Simulation summary

r2SCAN+rVV10 run on one C atom on free-standing single-layer 1H-WS₂ with an opposite-face S divacancy of minimal separation, saddle-point configuration for penetration (remark: bonds of the sheet break open) finished: distance from the centre plane of the sheet = 0.00 angstrom, Bader effective charge of C = -1.38 e, magnetic moment in the PAW sphere of C = 0.00 Bohr magnetons, shortest distance between the guest C and the W atoms of the sheet = 1.94 angstrom, maximal single-atom displacement in the host sheet = 0.30 angstrom, substrate deformation energy = 1.63 eV
PBEsol on HSE06 geometries run on cubic Y2O3 (Ia-3), Al on Y's site next to a vacancy of O, charge -1, spin 1/2, on the Y site with 6 O at a mean 2.28 Å, about C1 symmetry, nucleus: Y with 5 O at 2.24 to 2.36 Å, with the most spin finished: local spin population from Voronoi analysis = 0.207 electrons